First-principles data

Formula, Symmetry, Method, Plasma energy ħω_p [eV], √⟨v_F²⟩ [×10⁵ m/s], Product of resistivity and mean free path [×10⁻¹⁶ Ω m²], Minimum unscreened plasma frequency [eV], Largest principal plasma frequency [eV], ρ × λ (best axis) [×10⁻¹⁶ Ω m²]
Sr2ZnGa5, Cmcm, r2SCAN, 3.42, 5.91, 25.8, 2.75, 3.90, 20.0
hexagonal Zr3PtCu2Al3, P-62m, r2SCAN, 2.57, 3.14, 24.7, 1.98, 3.45, 14.5
tetragonal Pd5SbTe, P4/mmm, r2SCAN, 5.27, 5.57, 10.4, 4.78, 5.50, 9.43
orthorhombic LaY3S4, Cmmm, r2SCAN, 5.84, 7.66, 11.9, 5.76, 5.89, 11.7
orthorhombic BaSrAuZn, Amm2, r2SCAN, 3.32, 4.36, 21.6, 2.24, 3.87, 17.1
Ti2VGa3, Immm, r2SCAN, 2.93, 3.21, 19.1, 2.25, 3.93, 10.6
triclinic Fe4Al11, P-1, r2SCAN, 2.41, 4.11, 39.9, 2.00, 2.79, 31.6
tetragonal Au2Zn2In, I4/mmm, r2SCAN, 7.04, 10.5, 10.9, 6.31, 7.38, 10.3
trigonal VMo3Ga2C2, P3m1, r2SCAN, 4.51, 4.42, 11.3, 2.12, 5.31, 8.36
Sc2NiP2, P63/mmc, r2SCAN, 2.70, 3.56, 25.7, 1.76, 3.06, 20.0
tetragonal ScMg2Cu3, P4/mmm, r2SCAN, 5.85, 6.99, 10.8, 5.47, 6.02, 10.5
Pd5Bi2Sb2, C2/m, r2SCAN, 4.73, 6.29, 14.7, 4.32, 5.08, 13.7